DFT results

Task: estimate the r2SCAN result for tetragonal Al2 Cu1 Ni1 Ru2 Ti2 (space group P4̄m2).
Answer: computed band-gap energy 0.00 eV

Task: estimate the HSE06 result for monoclinic Cs2 I4 In1 Na1 (space group P2/m) (+3% biaxial strain in the (001) plane, other dimensions held).
Answer: computed band-gap energy 3.52 eV

Q: What does HSE06 give for ZnCd3As8 (space group P-3m1)?
A: The computed band-gap energy is 0.00 eV.

Q: What does optPBE-vdW give for TaZnAl2 (space group I-4m2)?
A: The computed band-gap energy is 0.00 eV.

Q: What does HSE06 give for Heusler MgPd₂In?
A: The computed band-gap energy is 0.00 eV.

Q: What does r2SCAN+D3(BJ) give for monoclinic S4 Se1 Zr1 (space group P2/m)?
A: The computed band-gap energy is 1.05 eV.

Q: What does HSE06 give for monoclinic Ac1 Cu1 F6 (space group C2/m) (at 2.5 GPa)?
A: The computed band-gap energy is 3.98 eV.

Task: estimate the HSE06 result for BaSr3S4 (space group P4/mmm).
Answer: computed band-gap energy 3.20 eV

Q: What does HSE06 give for rhombohedral ordered Cd₀.₂₅Zn₀.₇₅Se₀.₅Te₀.₅ (space group R3m) (+0.75% uniaxial strain along [11-20])?
A: The computed band-gap energy is 0.88 eV.

Q: What does HISS give for hexagonal Ag1 Ga1 Sc1 (space group P6̄m2)?
A: The computed band-gap energy is 0.00 eV.

Q: What does RS-DDH give for BaSrBiSbO6 (space group Cm)?
A: The computed band-gap energy is 3.50 eV.

Task: estimate the HSE06 result for monoclinic ordered Cs₀.₅Rb₀.₅AlS₂ (space group C2) (-1% uniaxial strain along [010]).
Answer: computed band-gap energy 4.46 eV